InTaS2Se2 (space group P21/c), As substituting for S, 6.25% As | DFT (PBEsol) (remark: doubtful: the average over energy may be far from the value at the Fermi level itself, and can even change the other way) | N(E) within ~0.4 eV of EF 0.320 states/eV per atom
L12 Ni3Fe (space group Pm-3m), (111) surface, 6.1 Å film | DFT-LDA | work function Φ 5.1 eV